DFT results

[r²SCAN] InGaZnO4 in a low-density amorphous state at 5.53 g/cm³, Zn atom (bonded to 3 O; to 4 O without the defect; 3.27 Å from the defect) at an O vacancy (charge +2; the missing O was bonded to 2 In and 2 Zn; nearest metals In at 2.0 Å, Zn at 2.5 Å, In at 2.6 Å, Zn at 3.1 Å and Zn at 3.3 Å) (remark: not checked against measurements; a learned potential made the glass; includes a lasting rearrangement of the glass; without the cell's charged background, about 0.2 eV higher per unit of positive charge; with the core hole its sign may differ): Zn 1s binding energy shift without final-state effects, relative to the Zn average in the defect-free film = 0.91 eV, defect-induced initial-state shift in the Zn 1s binding energy of the same atom = 0.55 eV